DFT results

Calculations on Rh2ZnB (R3m) with r²SCAN yield a width of hyperbolic range of 0.00 eV and a mean interband ε2 from 800 to 2500 nm of 16.